Calculated properties

- AuGaTe2 (space group I-42m): r2SCANh net spin moment 0.0 μB/atom
- RbMgP (space group P4/nmm): r²SCAN net spin moment 0.0 μB/atom
- O10 Sb2 Zr3 (space group P-1): r²SCAN net spin moment 0.0 μB/atom
- TeO2 (tellurium dioxide) (space group P21/c): r2SCAN+rVV10 net spin moment 0.0 μB/atom